regular Si-Si bond with added OH near the interface of nitrided SiO2 on Si(001), distance from interface 1 into the Si: 1.2 Å; HSE06 (remark: one site in one model; a metastable level; a lower structure may be missing; its rebonding leaves an atom further out short of a bond; the defect moves or rebonds away from this site; this method missed its lab check); energy of the 0/-1 charge transition level above the valence-band maximum of silicon 0.87 eV
near-interface V_O–H complex for Al-doped HfO₂/SiO₂ on Si(001), 0.5 Å into the amorphous SiO2 from interface 2, the first interface of SiO2 with HfO2; TASK (remark: one site in one model; the passivant doesn't stay bonded at the defect; includes a wider rearrangement of the stack; the same calculation in HSE06 missed its lab check); energy of the +1/-1 charge transition level above the valence-band maximum of silicon 0.34 eV